Computed values

crystal	case	method	remark	∂E_m/∂ε_biax in the (001) plane, tensile strain positive [meV/%]	minimum strain derivative of the migration barrier over orientations, uniaxial stress along [110] (tensile strain positive) [meV/%]	(∂E_m/∂ε)_max over orientations, uniaxial stress along [110], tension positive [meV/%]
α-CaF2	interstitial N diffusion, path: the lowest for long-range travel, charge +1	r²SCAN	the supercell may bias an open shell's anisotropy; not checked against measurements	5	-20	23